gas-phase reaction HfCpBr3 → HfCpBr2 + Br by ωB97M(2)//PBE0-D3(BJ) (remark: not checked against measurements) → bond dissociation enthalpy at 298 K 422.7 kJ/mol
amorphous In2O3, O atom (bonded to 4 In; 3.68 Å from the defect) at an O vacancy holding one H (charge +1; as H on metal; the missing O was bonded to 3 In; nearest metals In at 2.2 Å, In at 2.2 Å, In at 2.3 Å, In at 3.8 Å and In at 3.8 Å) by HSE06 on r2SCAN geometries (remark: such values missed their lab check; a learned potential made the glass) → quadrupole coupling C_Q of ¹⁷O -3.41 MHz